The (11-20) surface of CaGa2Sb2 in R-3m (4.4 Å film) was studied in rSCAN, where its electron affinity equals 3.48 eV.
Within DFT (PBE), the (010) surface plane of ordered Hf0.5Ti0.5O2 in P21/m, No. 11 (t_film = 3.6 Å) is found to have an electron affinity of 4.06 eV.
The (10-10) surface plane of wurtzite aluminum nitride in P63mc, No. 186 (t_film = 5.4 Å) was studied in HSE06@PBE, where its electron affinity equals 2.82 eV. In the lab, AlN (P63mc) shows an electron affinity of 1.9 eV.
The (100) surface plane of NaZnP in P4/nmm, No. 129 (t_film = 8.0 Å) was studied in PBE+D3, where its electron affinity equals 2.57 eV.
A (001) slab of MgSiO3 (magnesium metasilicate) (thickness: approx. 7 Å) was studied in DFT (PBE), where its electron affinity equals 3.42 eV.
A two-dimensional structure of HfS2 (hafnium disulfide) in P63mc, No. 186 (1L nanosheet) was studied in PBE+D3(BJ), where its electron affinity equals 5.14 eV.
A two-dimensional structure of ordered InSe0.5S0.5 in P-3m1, No. 164 (1L nanosheet) was studied in PBEsol+D3 (remark: doubtful), where its electron affinity equals 4.48 eV.
The (010) surface of Ta2O5 in Cmmm (6.6 Å film) was studied in DFT (PBE), where its electron affinity equals 3.70 eV. Experiment gives Ta2O5 (phase not stated) an electron affinity of 3.3 eV.
Within AM05, the (10-10) surface of wurtzite AlP in P63mc (13.5 Å film) is found to have an electron affinity of 3.90 eV.
A two-dimensional structure of HfSnSe4 in C2/m, No. 12 (N = 2 layers) was studied in PBE+D3(BJ), where its electron affinity equals 5.21 eV.
Within r2SCAN meta-GGA, the (11-20) surface plane of MgS2 in R-3m, No. 166 (t_film = 10.0 Å) is found to have an electron affinity of 3.78 eV.
The (001) surface of KNaTe in Pnma (13.9 Å film) was studied in HSE06@PBE, where its electron affinity equals 1.47 eV.